[r²SCAN] pristine AlN(10-10), recoil ejection of N from the surface, kick 50° from the outward normal at a random open azimuth to the N atom, which has 3 N-Al bonds to the surface and is outermost, 0.93 nm² cell at 0 K: mean length of its N-Al bonds to the surface (before the kick) = 1.80 Å, Bader charge of the kicked N (before the kick) = -2.31 e, mean Bader charge of the Al bonded to it (before the kick) = 2.37 e